Calculated properties

* hexagonal Ti3InC2 (space group P6_3/mmc), dilute Os dopant: GGA-PBEsol enthalpy of solution of Os 0.56 eV, solution enthalpy ΔH_sol of Os at the solid solubility limit 0.60 eV, Os-induced volume change per dopant atom -3.4 Å3
* Nb3B2 (space group P4/mbm), dilute Os solute: r²SCAN enthalpy of solution of Os -0.17 eV, solution enthalpy ΔH_sol of Os at the solid solubility limit 0.58 eV, Os-induced volume change per dopant atom -4.6 Å3
* Fe3Ir2 (space group C2/m), dilute Os solute: r²SCAN enthalpy of solution of Os 0.36 eV, solution enthalpy ΔH_sol of Os at the solid solubility limit 0.36 eV, Os-induced volume change per dopant atom 2.4 Å3
* monoclinic Ti5MoN6 (space group C2/m), dilute Os dopant: r²SCAN enthalpy of solution of Os 2.85 eV, solution enthalpy ΔH_sol of Os at the solid solubility limit 2.92 eV, Os-induced volume change per dopant atom 0.1 Å3
* hexagonal ditungsten nitride (W2N) (space group P6_3/mmc), dilute Os dopant: r²SCAN enthalpy of solution of Os 0.43 eV, solution enthalpy ΔH_sol of Os at the solid solubility limit 0.49 eV, Os-induced volume change per dopant atom -0.7 Å3
* Ti2GeSi3 (space group Pmmn), dilute Os solute: r²SCAN enthalpy of solution of Os 0.29 eV, solution enthalpy ΔH_sol of Os at the solid solubility limit 1.63 eV, Os-induced volume change per dopant atom 2.5 Å3
* AlB2-type tantalum diboride, dilute Os dopant: r²SCAN enthalpy of solution of Os 1.87 eV, solution enthalpy ΔH_sol of Os at the solid solubility limit 1.99 eV, Os-induced volume change per dopant atom 1.7 Å3
* monoclinic MgHf5N6 (space group C2/m), dilute Os dopant: r²SCAN enthalpy of solution of Os 3.38 eV, solution enthalpy ΔH_sol of Os at the solid solubility limit 3.38 eV, Os-induced volume change per dopant atom -3.4 Å3
* monoclinic ScHf5N4 (space group C2/m), dilute Os dopant: r²SCAN enthalpy of solution of Os 2.32 eV, solution enthalpy ΔH_sol of Os at the solid solubility limit 3.75 eV, Os-induced volume change per dopant atom -7.4 Å3
* Zr6Ga2C (space group P21/c), dilute Os solute: r²SCAN enthalpy of solution of Os -1.00 eV, solution enthalpy ΔH_sol of Os at the solid solubility limit 0.25 eV, Os-induced volume change per dopant atom 0.0 Å3